Simulation summary

[DFT (PBEsol)] M'-type yttrium orthotantalate, ε_[001] = +1%, uniaxial: longest Y bond length in the first coordination shell = 2.484 Å, mean strain normal to the load axis = -0.308 %
[DFT (PBE)] Al2Sc2GaYN6 in C2, pressure: 4 GPa: longest Y bond length in the first coordination shell = 2.344 Å, volumetric change = -2.322 %
[DFT (PBEsol)] FeB-type NiY, pressure: 5 GPa: longest Y bond length in the first coordination shell = 2.822 Å, volumetric change = -5.353 %
[DFT (PBEsol)] NaY2CuS4 in Cmcm, -0.75% uniaxial strain along [001]: longest Y bond length in the first coordination shell = 2.739 Å, mean strain normal to the load axis = 0.233 %
[DFT (PBE)] Sc4Y3N7 in C2/m, -1.2% equibiaxial strain in (001): longest Y bond length in the first coordination shell = 2.432 Å, strain perpendicular to the (001) plane = 0.649 %
[DFT (PBEsol)] AlGa2YN4 in Pm, -0.8% equibiaxial strain in (001): longest Y bond length in the first coordination shell = 2.283 Å, strain perpendicular to the (001) plane = 0.705 %
[DFT (PBEsol)] Al3Sc2YN6 in C2/m, +2% equibiaxial strain in (001): longest Y bond length in the first coordination shell = 2.318 Å, strain perpendicular to the (001) plane = -0.830 %
[DFT (PBEsol)] YNbO4 (yttrium orthoniobate) in P2/c, +1.6% equibiaxial strain in (001): longest Y bond length in the first coordination shell = 2.490 Å, strain perpendicular to the (001) plane = -1.153 %
[r2SCAN meta-GGA] Ga2Sc2YN5 in Imm2, ε_[001] = -0.8%, uniaxial: longest Y bond length in the first coordination shell = 2.381 Å, mean strain normal to the load axis = 0.182 %
[DFT (PBEsol)] InYN2 in C2/m, ε_[100] = -2%, uniaxial: longest Y bond length in the first coordination shell = 2.476 Å, mean strain normal to the load axis = 0.497 %